DFT results

crystal & space group & theory & DOS at the Fermi level [per eV per atom] \\
\hline
Cu$_{2}$BaSb$_{2}$ & P4/nmm & DFT-r2SCAN & 0.32 \\
Hf3NbZn4 & P4/mmm & DFT-r2SCAN & 0.24 \\
Mo$_{2}$W$_{3}$Ta$_{3}$ & Immm & DFT-r2SCAN & 0.45 \\
PtPd$_{3}$Ba$_{2}$As$_{4}$ & P$\bar{4}$m2 & DFT-r2SCAN & 0.56 \\
Al$_{7}$Zn$_{2}$Sr$_{3}$ & R$\bar{3}$m & DFT-r2SCAN & 0.36 \\
Mg16TaAl12 & R3m & DFT-r2SCAN & 0.39 \\
Ba2Pd3InSb4 & P-4m2 & r2SCAN+rVV10 & 0.38 \\
Au$_{2}$PtMn & I4/mmm & DFT-r2SCAN & 0.35 \\
Cu$_{3}$O$_{2}$AsF$_{6}$ & C2/m & r2SCAN+U+rVV10 & 0.051 \\
Rh$_{2}$AuSe$_{4}$ & Fd$\bar{3}$m & DFT-r2SCAN & 0.62 \\
KBi2Cl8 & Cmmm & r2SCAN+rVV10 & 0.041 \\
AlCoLa$_{4}$ & F$\bar{4}$3m & DFT-r2SCAN & 1.01 \\
Au$_{2}$Cu$_{3}$Ni$_{2}$ & C2/m & DFT-r2SCAN & 0.44 \\
MnV$_{6}$Si & Pm$\bar{3}$ & DFT-r2SCAN & 0.68 \\
IrAg$_{3}$Cl$_{2}$F$_{6}$ & C2/m & DFT-r2SCAN & 0.071 \\
Hf$_{2}$PaSe$_{6}$ & C2/m & r2SCAN+rVV10 & 0.31 \\
CaCu6Sb2 & P4/mmm & DFT-r2SCAN & 0.31 \\
EuGe3 & P63/mmc & DFT-r2SCAN & 0.44 \\
SnCu$_{2}$Ba & P6$_{3}$/mmc & DFT-r2SCAN & 0.36 \\
CaBiFe2O6 & I4mm & r2SCAN+U & 0.074 \\
CrFe2Zn & Cmmm & DFT-r2SCAN & 0.62 \\
Zr2Ni2Si3 & Cmcm & DFT-r2SCAN & 0.36 \\
Y8C3OS3 & R-3m & DFT-r2SCAN & 0.32 \\
CoFeGd$_{2}$Si$_{2}$ & P$\bar{4}$m2 & DFT-r2SCAN & 0.69 \\